| compound | symmetry | case | functional | remark | result |
|---|---|---|---|---|---|
| trigonal ordered SbTe0.5Se0.5 | P3m1 | - | SevenNet-0+D3(BJ) (machine-learned potential) | - | formation energy -0.19 eV/atom |
| orthorhombic La2PdNiGa4 | Amm2 | +0.5% [010] uniaxial strain | PET-OMat-S (machine-learned potential) | - | V/N 20.9 Å³/atom |
| Fe2W Laves phase | - | +1.2% [0001]/[1-100] shear strain | DFT (PBEsol) | doubtful | average distance from each atom to its closest neighbor 2.418 Å; minimum first-shell distance around W 2.687 Å; maximum first-shell bond length around tungsten 2.883 Å |
| hexagonal La2ZrN2S2 | P-6m2 | - | DFT (PBEsol) | doubtful: the gap is so narrow that the bands may be inverted | hole effective mass (harmonic mean over directions) 0.187 m₀ |
| trigonal LaYO3 | P3m1 | - | DFT (PBE) | without LO-TO splitting | highest phonon wavenumber at q = 0 (without LO–TO splitting) 479 cm^-1 |
| InGa3Sb4 | P-4m2 | Pmm2 order | r2SCAN meta-GGA | - | lattice parameter a 4.408 Å; c lattice constant 12.51 Å; density ρ 5.540 g/cc; average distance from each atom to its closest neighbor 2.686 Å |
| YNi2Si2 | I4/mmm | +2% uniaxial strain along [001] | r2SCAN meta-GGA | - | theoretical band-gap energy 0.00 eV |
| rhombohedral ordered SnS0.2Se0.8 | R-3m | (0001) plane strained biaxially by -1% | DFT (PBEsol) | - | theoretical band-gap energy 0.00 eV |
| NbReSi4 | C2/m | +0.8% biaxial strain in the (001) plane | DFT (PBE) | - | DOS within ~0.2 eV of E_F 0.197 states/eV per atom; total energy per atom referenced to zero strain 2.368 meV/atom; half-trace of the in-plane stress tensor (compression negative) 3.494 GPa |
| rhombohedral NiMgTi2O6 | R3 | - | PW91 | - | magnetization M 0.20 μ_B/atom |
| orthorhombic Na2KS3 | Amm2 | +2.25% strain along the [100] axis, no transverse cell relaxation | DFT (PBE) | - | hole effective mass (harmonic mean over directions) 1.446 m₀; total energy per atom referenced to zero strain 1.208 meV/atom; longitudinal stress in uniaxial tension (+) or compression (−) 0.820 GPa |
| orthorhombic CoV2C2 | Pnnm | - | DFT (PBE) | - | magnetization M 0.00 μ_B/atom |